Simulation summary

compound	space group	case	theory	remark	result	experiment
orthorhombic CoBaSO	Cmcm, no. 63	without spin polarization	GGA-PBE	doubtful: it includes the strain energy of another functional's geometry	energy relative to the ferromagnetic start 289.6 meV per Co atom	-
tetragonal Cs2RbF3 (cesium rubidium fluoride)	I4/mmm, no. 139	ε_biax = +2.4% in the (110) plane, all other strains zero	GGA-PBE	-	calculated smallest direct gap 5.154 eV	-
rhombohedral InGaAl2O6 (indium gallium aluminum oxide)	R3, no. 146	(0001) biaxial strain, ε = -0.75%	GGA-PBEsol	doubtful	hole mass (harmonic mean over directions) 1.786 m_e	-
trigonal CdHgTe2 (cadmium mercury telluride)	P3m1, no. 156	(0001) biaxial strain, ε = -2%	GGA-PBEsol	-	energy relative to the unstrained cell 6.917 meV/atom; mean in-plane stress, positive in tension -1.569 GPa	-
trigonal Al2PSb	P3m1, no. 156	-	revTPSS	-	volume 24.7 Å³ per atom	-
monoclinic Pt-Ag compound PtAg3	P2/m, no. 10	-	GGA-PBE	-	energy of formation 0.04 eV per atom	-
monoclinic Ge4SSe2Te	Pm, no. 6	+0.75% strain applied along the [100] axis	r2SCAN+rVV10	-	volume 24.4 Å³ per atom	-
β-Sn-type InSb	-	-	r2SCAN+D3(BJ)	-	calculated band gap 0.00 eV	InSb (sphalerite, F-43m): band gap = 0.17 eV (300 K, direct)
monoclinic NiPd3Ge4 (nickel palladium germanide)	Pm, no. 6	(001) biaxial strain, ε = -1.2%	GGA-PBEsol	-	lattice constant a 5.552 Å; lattice constant b 3.501 Å; lattice constant c 6.185 Å; density 9.232 g/cm³; mean distance to the nearest neighbour 2.431 Å; shortest distance from Pd to its first shell of neighbours 2.413 Å	-
monoclinic Ge6SSe3Te2	C2/m, no. 12	-	r2SCAN meta-GGA	-	volume 23.3 Å³ per atom	-
WMoSe4 (tungsten molybdenum selenide)	-	nanosheet, under an in-plane biaxial strain of +2%	GGA-PBEsol	-	ionization potential 5.43 eV	-
hexagonal Au-Cu-In compound AuCu4In3	P-6m2, no. 187	-	PET-OMat-S (machine-learned potential)	-	volume 18.2 Å³ per atom	-
In4AlNP4	R3m	-	r2SCAN meta-GGA	-	calculated band gap 0.00 eV	-
tetragonal CaSrHf2O6 (calcium strontium hafnium oxide)	P4/mmm, no. 123	-	GGA-PBEsol	-	energy of formation -3.41 eV per atom	-
rhombohedral GaAgSeTe	R3m, no. 160	-	PBE+D3(BJ)	-	energy of formation -0.01 eV per atom	-
rhombohedral K2Fe3PdO6 (potassium iron palladium oxide)	R-3m, no. 166	-	PBE+U	-	largest spin moment on one atom 3.730 μB	-